DFT results

| Compound | Space group | Case | Functional | Lattice constant a [angstrom] | Lattice constant c [angstrom] | Average bond length at the dopant site (6 nearest neighbors) [angstrom] | Change in cell volume per atom [%] |
|---|---|---|---|---|---|---|---|
| C1 Hf2 N1 | R-3m | N-site S, 1 in 7 | r2SCAN | 3.264 | 16.09 | 2.467 | 3.310 |